PCl3 on an otherwise clean Cu(111) surface (coverage 1.14 per nm², intact) was studied in r2SCAN+rVV10 (remark: this method missed its lab check; at best metastable, as a reacted form is lower in r2SCAN+rVV10), where its binding energy to the surface (negative if bound) equals -1.16 eV. EtOH adsorbed on fluorinated rutile TiO2(110), with 5.2 terminal F and 5.2 bridging F per nm² (coverage 0.87 per nm², intact) was studied in HSE06-D3//r2SCAN+rVV10 (remark: not checked against measurements; depends on the slab's thickness; the surface is metastable, as it has a lower form), where its binding energy to the surface (negative if bound) equals -0.55 eV. Within rev-vdW-DF2, MoF6 on TiN(111) with the next N layer replaced by a full layer of O (coverage 1.08 per nm², intact) (remark: not checked against measurements; an idealized termination; a bond of the surface opens) is found to have a binding energy to the surface (negative if bound) of -1.07 eV. Within RPBE-D3//r2SCAN+rVV10, HfI4 adsorbed at the fluorinated (-111) face of monoclinic HfO2, 18.3 F per square nanometre (coverage 0.76 per nm², intact) (remark: not checked against measurements; the surface is metastable, as it has a lower form; at best metastable, as a reacted form is lower in r2SCAN+rVV10; a bond of the surface opens) is found to have a binding energy to the surface (negative if bound) of -0.25 eV.